Simulation summary

rev-vdW-DF2 predicts that SiCl$_3$ adsorbed on the Co/Si termination of CoSi$_2$(110) has a shortest Si–Co bond length between adsorbate and surface of 2.22 angstrom and a max. Cl-Si bond length (adsorbate) of 2.15 angstrom.

RPBE predicts that Co(0001) with adsorbed SiH$_3$ and no other surface species or termination layer (non-dissociative adsorption, θ = 1.19 nm⁻²) has a shortest bond from adsorbate Si to surface Co of 2.26 angstrom.

rev-vdW-DF2 gives SiF adsorbed on Co/Si-terminated CoSi(100) a shortest Si–Co bond length between adsorbate and surface of 2.17 angstrom, a shortest Si_ads–Si_surf distance of 2.40 angstrom and a F-Si bond length of the adsorbed species of 1.61 angstrom.